| Compound | Case | Method | Remark | Result |
|---|---|---|---|---|
| Cl/Ge(100)-(2×1) (two Cl per dimer, one on each atom) | recoil ejection of GeCl from the surface, whole-group recoil of GeCl (3 Ge-Ge bonds to the surface, Ge depth 2.03 Å below the highest atom), polar angle 50° from the outward normal, random unblocked azimuth, 1.28 nm² cell, 0 K | r2SCAN molecular dynamics | this method missed its lab check on differences between elements' cohesive energies; it passes close to another atom; a weaker kick sends it skimming sideways, and might free it in the end; the threshold for a recoil of one of its atoms alone could be quite different | Eth for recoil ejection 9.98 eV; ratio of the threshold recoil energy Tth to the fixed-atom removal energy E_rem 2.07 |
| initially bare TiN(100), then modified (added Cl: 16.8 per nm²) | recoil ejection of TiCl3 from the surface, kick along the outward normal to the group TiCl3 as a whole, which has 3 Ti-Cl bonds to the surface and whose Ti lies 1.69 Å below the highest atom, 0.71 nm² cell at 0 K | r2SCAN molecular dynamics | not checked against measurements; may be off, as the trajectory didn't conserve energy well; the threshold for a recoil of one of its atoms alone could be quite different | Eth for recoil ejection 2.53 eV; ratio of the threshold recoil energy Tth to the fixed-atom removal energy E_rem 0.89 |
| rearranged form of bare monoclinic HfO2(001) | recoil ejection of Hf from the surface, kick 50° from the outward normal at a random open azimuth to the Hf atom, which has 5 Hf-O bonds to the surface and lies 0.92 Å below the highest atom, 1.06 nm² cell at 0 K | r2SCAN molecular dynamics | not checked against measurements; may be off, as the trajectory didn't conserve energy well; it passes close to another atom; a weaker kick sends it skimming sideways, and might free it in the end | Eth for ejection of Hf as HfO₂ 40.5 eV |
| initially bare W(110), then modified (added H: 3.5 per nm²) | recoil ejection of WH from the surface, kick along the outward normal to the group WH as a whole with ligands that it shared with its neighbours, which has 10 W-W and 2 H-W bonds to the surface and whose W lies 1.06 Å below the highest atom, 0.85 nm² cell at 0 K | r2SCAN molecular dynamics | this method missed its lab check on differences between elements' cohesive energies | threshold recoil energy (at which the W leaves as W) 10.6 eV |
| rearranged form of amorphous InGaZnO4 with OH | recoil ejection of Ga from the surface, kick along the outward normal to the Ga atom, which has 4 Ga-O bonds to the surface and lies 1.74 Å below the highest atom, 1.16 nm² cell at 0 K | r2SCAN molecular dynamics | not checked against measurements; a learned potential made the glass | Eth for recoil ejection 16.0 eV; ratio of the threshold recoil energy Tth to the fixed-atom removal energy E_rem 1.39 |
| initially bare Cu(111), then modified (added H: 13.7 per nm²) | recoil ejection of H from the surface, kick along the outward normal to the H atom, which has 3 H-Cu bonds to the surface and is outermost, 0.66 nm² cell at 0 K | r2SCAN molecular dynamics | this method missed its lab check on differences between elements' cohesive energies | Eth for recoil ejection 2.69 eV; ratio of the threshold recoil energy Tth to the fixed-atom removal energy E_rem 1.01 |